First-principles data

formula & space group & method & result \\
\hline
SrCa2ScSe4 & P2/m & r²SCAN+rVV10 & electric field gradient (EFG) Vzz at strontium nuclei -1.16 ×10²¹ V/m²; ηQ(Sr) 0.30; magnitude of e²qQ/h at the Sr site 8.54 MHz; highest nuclear quadrupole resonance frequency of strontium 1.41 MHz; electric field gradient (EFG) Vzz at scandium nuclei -0.32 ×10²¹ V/m²; ηQ(Sc) 0.46 \\
ZrNiSb & P-6m2 & r²SCAN & electric field gradient (EFG) Vzz at zirconium nuclei -0.99 ×10²¹ V/m²; ηQ(Zr) 0.00; magnitude of e²qQ/h at the Zr site 4.19 MHz; highest nuclear quadrupole resonance frequency of zirconium 1.26 MHz; electric field gradient (EFG) Vzz at nickel nuclei -3.04 ×10²¹ V/m²; ηQ(Ni) 0.00 \\
Ba6CuN2 & #12 & r²SCAN+rVV10 & electric field gradient (EFG) Vzz at copper nuclei -3.02 ×10²¹ V/m²; ηQ(Cu) 0.58; magnitude of e²qQ/h at the Cu site 16.0 MHz; highest nuclear quadrupole resonance frequency of copper 8.46 MHz; electric field gradient (EFG) Vzz at nitrogen nuclei 1.11 ×10²¹ V/m²; ηQ(N) 0.69 \\
Pd3Zn3Si & #166 & r²SCAN & electric field gradient (EFG) Vzz at palladium nuclei 5.11 ×10²¹ V/m²; ηQ(Pd) 0.49; magnitude of e²qQ/h at the Pd site 81.5 MHz; highest nuclear quadrupole resonance frequency of palladium 23.4 MHz; electric field gradient (EFG) Vzz at zinc nuclei 6.75 ×10²¹ V/m²; ηQ(Zn) 0.48 \\
PaHTeSe & #160 & r²SCAN+rVV10 & electric field gradient (EFG) Vzz at protactinium nuclei 15.8 ×10²¹ V/m²; ηQ(Pa) 0.00; electric field gradient (EFG) Vzz at hydrogen nuclei -0.52 ×10²¹ V/m²; ηQ(H) 0.00; magnitude of e²qQ/h at the H site 0.036 MHz; highest nuclear quadrupole resonance frequency of hydrogen 0.027 MHz \\
CaLa3Rh2 & #12 & r²SCAN & electric field gradient (EFG) Vzz at calcium nuclei 1.51 ×10²¹ V/m²; ηQ(Ca) 0.22; magnitude of e²qQ/h at the Ca site 1.49 MHz; highest nuclear quadrupole resonance frequency of calcium 0.318 MHz \\
Hf6CoAs2 & #189 & r²SCAN & electric field gradient (EFG) Vzz at cobalt nuclei 8.98 ×10²¹ V/m²; ηQ(Co) 0.00; magnitude of e²qQ/h at the Co site 91.2 MHz; highest nuclear quadrupole resonance frequency of cobalt 19.5 MHz; electric field gradient (EFG) Vzz at arsenic nuclei -3.19 ×10²¹ V/m²; ηQ(As) 0.00 \\
Nb6AuAl & #200 & r²SCAN & electric field gradient (EFG) Vzz at niobium nuclei 8.98 ×10²¹ V/m²; ηQ(Nb) 0.03; magnitude of e²qQ/h at the Nb site 69.5 MHz; highest nuclear quadrupole resonance frequency of niobium 11.6 MHz; electric field gradient (EFG) Vzz at gold nuclei 0.00 ×10²¹ V/m²; electric field gradient (EFG) Vzz at aluminum nuclei 0.00 ×10²¹ V/m² \\
Zr6CoPt2 & #38 & r²SCAN & electric field gradient (EFG) Vzz at cobalt nuclei 5.60 ×10²¹ V/m²; ηQ(Co) 0.86; magnitude of e²qQ/h at the Co site 56.9 MHz; highest nuclear quadrupole resonance frequency of cobalt 11.2 MHz \\
Ni3AsS & #26 & r²SCAN & electric field gradient (EFG) Vzz at arsenic nuclei 10.7 ×10²¹ V/m²; ηQ(As) 0.18; magnitude of e²qQ/h at the As site 80.2 MHz; highest nuclear quadrupole resonance frequency of arsenic 40.3 MHz; electric field gradient (EFG) Vzz at sulfur nuclei -1.84 ×10²¹ V/m²; ηQ(S) 0.11 \\
LiCeNi4 & #216 & r²SCAN & electric field gradient (EFG) Vzz at lithium nuclei 0.00 ×10²¹ V/m²; electric field gradient (EFG) Vzz at cerium nuclei 0.00 ×10²¹ V/m²; electric field gradient (EFG) Vzz at nickel nuclei -4.40 ×10²¹ V/m²; ηQ(Ni) 0.00; magnitude of e²qQ/h at the Ni site 17.2 MHz; highest nuclear quadrupole resonance frequency of nickel 8.62 MHz \\
K3LiPtO4 & C2/c & r²SCAN & electric field gradient (EFG) Vzz at lithium nuclei -0.141 ×10²¹ V/m²; ηQ(Li) 0.33; magnitude of e²qQ/h at the Li site 0.136 MHz; highest nuclear quadrupole resonance frequency of lithium 0.069 MHz \\